First-principles data

| Crystal | Space group | System | Theory | Remark | Result | observed |
|---|---|---|---|---|---|---|
| Au2BrI | P-421m | +0.5% uniaxial strain along [110] | HSE06+D3(BJ) | doubtful: it relaxed to a cell whose proportions differ from the given one's by over 8% | calculated lowest direct bandgap 2.712 eV; strain energy 0.037 meV per atom; uniaxial tensile stress (negative in compression) 0.081 GPa | - |
| GaPSSe3 | P1 | on the lattice of AlPSSe3 | r2SCANh | - | calculated lowest direct bandgap 2.930 eV | - |
| Cs2Zn3Zr2S8 | P-1 | - | LDA | - | calculated lowest direct bandgap 1.874 eV | - |
| MgCdZn2S4 (magnesium cadmium zinc sulfide) | P-42m | (001)-plane biaxial strain: -2% | HSE06 | - | calculated lowest direct bandgap 3.148 eV; strain energy 4.074 meV per atom; half-trace of the in-plane stress tensor (compression negative) -1.517 GPa | - |
| Al2BP3 | P3m1 | at 6 gigapascals | PBE0 | - | calculated lowest direct bandgap 2.984 eV | - |
| MgHg4STe4 | I-4m2 | +1.5% biaxial strain in the (001) plane | B3PW91 | - | calculated lowest direct bandgap 0.589 eV | - |
| Cd3SnSe4 (cadmium tin selenide) | I-42m | fixed Cd3ZnSe4 cell | HSE06 | - | calculated lowest direct bandgap 1.866 eV | - |
| ScAl7N8 (scandium aluminum nitride) | P3m1 | - | HSE06 | - | calculated lowest direct bandgap 4.291 eV | - |
| BeCdSn2As4 (beryllium cadmium tin arsenide) | I-4 | - | TASK | - | calculated lowest direct bandgap 0.866 eV | - |
| CClN | Pmmn | at 1.5 gigapascals | GW (G0W0@PBE) | - | calculated lowest direct bandgap 8.924 eV | - |
| NaLi3Te2 (sodium lithium telluride) | P-4m2 | - | HSE06 | - | calculated lowest direct bandgap 3.340 eV; direction-averaged hole mass mh (harmonic mean) 0.538 m₀ | - |
| KRhS2 | R-3m | - | TASK | - | calculated lowest direct bandgap 1.625 eV | - |
| CsGeTeS2 | P1 | on the lattice of CsSnTeS2 | r²SCAN | - | calculated lowest direct bandgap 1.524 eV | - |
| PbB2SnO6 | R-3 | - | r2SCAN0+SOC | - | calculated lowest direct bandgap 6.372 eV | - |
| cubic double perovskite WZnBa2O6 | - | - | BLYP | - | calculated lowest direct bandgap 2.886 eV | - |
| Cd2Si2PSbAs2 | C2 | under uniaxial strain of +1% in the [010] direction | HSE06 | - | calculated lowest direct bandgap 1.244 eV; strain energy 0.522 meV per atom; uniaxial tensile stress (negative in compression) 0.683 GPa | - |
| ZnAl2O4 (zinc aluminum oxide) | Cmcm | - | HISS | - | calculated lowest direct bandgap 7.158 eV; direction-averaged hole mass mh (harmonic mean) 1.282 m₀ | - |
| Mg2STe | P3m1 | under uniaxial strain of -1% in the [0001] direction | HSE06 | - | calculated lowest direct bandgap 2.446 eV; strain energy 0.471 meV per atom; uniaxial tensile stress (negative in compression) -0.536 GPa | - |
| BiTeS2 | C2 | - | optB86b-vdW | - | calculated lowest direct bandgap 0.610 eV | - |
| PbBr3 | C2/m | - | rVV10 | - | calculated lowest direct bandgap 1.709 eV | - |
| Li5PS | P4/mmm | +1.6% uniaxial strain along [001] | rev-vdW-DF2 | - | calculated lowest direct bandgap 2.117 eV | - |
| low-pressure Mg3BN3 | - | +1.6% biaxial (10-10) strain at constant perpendicular cell length | HSE06 | - | calculated lowest direct bandgap 2.562 eV; strain energy 5.028 meV per atom; half-trace of the in-plane stress tensor (compression negative) 3.946 GPa | - |
| CdZnSr2O2Te2 | Cm | - | r²SCAN | - | calculated lowest direct bandgap 2.040 eV | - |
| diamond (C) | - | (110)-plane biaxial strain: -3% | WC | - | calculated lowest direct bandgap 5.183 eV | unstrained C (diamond, Fd-3m): smallest direct gap 7.12 eV (single crystal, 133 K, reflectance) |